Calculated properties

- InSr₂LiSb₂ in Pmn2₁, [010]–[001] shear strain: +2.25%: PBE average nearest-neighbor distance 3.074 Å, shortest bond length from Li to its first coordination sphere 2.819 Å, largest Li–ligand distance in the first coordination shell 2.893 Å
- iron orthotantalate (FeTaO₄) in F222, uniaxial strain ∥ [100]: +1.6%, transverse dimensions constant: PBEsol average nearest-neighbor distance 1.975 Å, shortest bond length from Fe to its first coordination sphere 1.982 Å, largest Fe–ligand distance in the first coordination shell 2.121 Å
- As₄P₃Br₃, 2D form, +2.4% uniaxial strain along the shortest lattice vector, other dimensions fixed: PBE average nearest-neighbor distance 2.509 Å, vertical height h between the lowest and highest atoms 4.238 Å, shortest bond length from Br to its first coordination sphere 2.673 Å, largest Br–ligand distance in the first coordination shell 2.838 Å
- GaIn₂As₃ in Imm2, [001]–[100] shear strain: +4.5%: PBE average nearest-neighbor distance 2.544 Å, shortest bond length from In to its first coordination sphere 2.641 Å, largest In–ligand distance in the first coordination shell 2.683 Å
- WSnO₅ in Cc, at p = 6 GPa: r2SCAN (remark: doubtful) average nearest-neighbor distance 1.867 Å, largest Sn–ligand distance in the first coordination shell 2.202 Å
- MoReO₆ in Cmmm, keeping the WMoO₆ lattice: PBE average nearest-neighbor distance 1.894 Å, average distance from the Re site to its 6 nearest neighbors 1.893 Å
- TiO2 in P3121, on the lattice of SnO2: PBE average nearest-neighbor distance 1.816 Å, average distance from the Ti site to its 4 nearest neighbors 1.820 Å
- L10 PdMn in P4/mmm, [100]–[001] shear strain: +4.5%: PBE average nearest-neighbor distance 2.676 Å, shortest bond length from Mn to its first coordination sphere 2.676 Å, largest Mn–ligand distance in the first coordination shell 2.849 Å
- SnSi₁₁ in Cm, +3% biaxial strain in (001), no Poisson relaxation: PBEsol average nearest-neighbor distance 2.406 Å, shortest bond length from Sn to its first coordination sphere 2.541 Å, largest Sn–ligand distance in the first coordination shell 2.605 Å
- InB₅N₄P₂ in P3m1, keeping the GaB₅N₄P₂ lattice: PBE+D3(BJ) average nearest-neighbor distance 1.800 Å, average distance from the In site to its 3 nearest neighbors 2.861 Å
- TlRbSn2I6 in P4/mmm, on the lattice of CsRbSn2I6: PBE average nearest-neighbor distance 3.392 Å, average distance from the Tl site to its 12 nearest neighbors 4.390 Å
- AlSc₂B₃N₆ in P-6, keeping the Ga₂AlB₃N₆ lattice: PBE+D3(BJ) average nearest-neighbor distance 1.544 Å, average distance from the Sc site to its 3 nearest neighbors 1.987 Å
- V₂Hf₃N₅ in R-3m, +3% biaxial strain in (0001), no Poisson relaxation: PBEsol average nearest-neighbor distance 2.196 Å, shortest bond length from N to its first coordination sphere 2.156 Å, largest N–ligand distance in the first coordination shell 2.298 Å
- elemental iron (Fe) in I4/mmm, uniaxial strain ∥ [001]: +2.4%, transverse dimensions constant: PBE average nearest-neighbor distance 2.421 Å, shortest bond length from Fe to its first coordination sphere 2.421 Å, largest Fe–ligand distance in the first coordination shell 2.547 Å
- BiSnSbS₄ in R3m, keeping the SnBiSbSe₄ lattice: r2SCAN+rVV10 average nearest-neighbor distance 2.651 Å, average distance from the S site to its 6 nearest neighbors 3.117 Å
- MoWSb₂ in P-6m2, +1.6% biaxial strain in (10-10), no Poisson relaxation: PBE average nearest-neighbor distance 2.772 Å, shortest bond length from Sb to its first coordination sphere 2.772 Å, largest Sb–ligand distance in the first coordination shell 2.781 Å
- tetragonal diiron arsenide, +1.5% biaxial strain in (001), no Poisson relaxation: PBE average nearest-neighbor distance 2.426 Å, shortest bond length from As to its first coordination sphere 2.407 Å, largest As–ligand distance in the first coordination shell 2.648 Å
- SnCuNi₂ in Ama2, +1% biaxial strain in (001), no Poisson relaxation: PBEsol average nearest-neighbor distance 2.536 Å, shortest bond length from Cu to its first coordination sphere 2.506 Å, largest Cu–ligand distance in the first coordination shell 2.822 Å
- Ge₃Si₃N₈ in R3, [0001]–[11-20] shear strain: +1.5%: PBEsol average nearest-neighbor distance 1.765 Å, shortest bond length from Si to its first coordination sphere 1.731 Å, largest Si–ligand distance in the first coordination shell 1.788 Å
- Ag₂Mg₃Li₃ in Amm2, +2% biaxial strain in (001), no Poisson relaxation: PBEsol average nearest-neighbor distance 2.875 Å, shortest bond length from Mg to its first coordination sphere 2.831 Å, largest Mg–ligand distance in the first coordination shell 3.089 Å
- GaNaTe₂ in I-42d, keeping the AgGaTe₂ lattice: PBEsol average nearest-neighbor distance 2.625 Å, average distance from the Na site to its 4 nearest neighbors 2.830 Å
- Ni₇PdCoFe₃ in Pmm2, +1.5% biaxial strain in (001), no Poisson relaxation: PBEsol average nearest-neighbor distance 2.477 Å, shortest bond length from Fe to its first coordination sphere 2.448 Å, largest Fe–ligand distance in the first coordination shell 2.607 Å
- Ti7TaSiC3 in Cm, +1.5% shear strain between [001] and [010]: PBE average nearest-neighbor distance 2.137 Å, shortest bond length from Ta to its first coordination sphere 2.130 Å, largest Ta–ligand distance in the first coordination shell 2.135 Å
- Cu₂NF in P-4m2, -2.4% biaxial strain in (001), no Poisson relaxation: PBE average nearest-neighbor distance 1.939 Å, shortest bond length from Cu to its first coordination sphere 1.868 Å, largest Cu–ligand distance in the first coordination shell 1.868 Å
- Pd₂ZnMn in Pmmm, keeping the MnCoPd₂ lattice: PBE average nearest-neighbor distance 2.689 Å, average distance from the Zn site to its 12 nearest neighbors 2.708 Å
- NbNi₃Li₂O₈ in P6₃mc, -4.5% biaxial strain in (0001), no Poisson relaxation: PBE average nearest-neighbor distance 1.834 Å, shortest bond length from Ni to its first coordination sphere 1.843 Å, largest Ni–ligand distance in the first coordination shell 1.980 Å
- Sn₄CdZnO₆ in Cm, +1.5% biaxial strain in (010), no Poisson relaxation: PBE average nearest-neighbor distance 2.161 Å, shortest bond length from O to its first coordination sphere 2.089 Å, largest O–ligand distance in the first coordination shell 2.346 Å
- Ge₂BiGaTe₅ in R3m, keeping the Ge₂BiSbTe₅ lattice: rev-vdW-DF2 average nearest-neighbor distance 2.936 Å, average distance from the Ga site to its 6 nearest neighbors 2.982 Å
- Pt3IrAl4 in R3, +2% uniaxial strain along [0001], other dimensions held: PBEsol average nearest-neighbor distance 2.582 Å, shortest bond length from Pt to its first coordination sphere 2.584 Å, largest Pt–ligand distance in the first coordination shell 3.056 Å
- thallium phosphide (TlP), 2D form: PBEsol average nearest-neighbor distance 2.712 Å, vertical height h between the lowest and highest atoms 2.563 Å, cell length a 4.781 Å, average distance from the Tl site to its 4 nearest neighbors 2.712 Å
- AlB2-type Ni₂Th, keeping the ThCu₂ lattice: PBEsol average nearest-neighbor distance 2.684 Å, average distance from the Ni site to its 3 nearest neighbors 2.510 Å
- ZnSnN2 in R3m, on the lattice of ZnGeN2: PBEsol average nearest-neighbor distance 1.930 Å, average distance from the Sn site to its 4 nearest neighbors 2.001 Å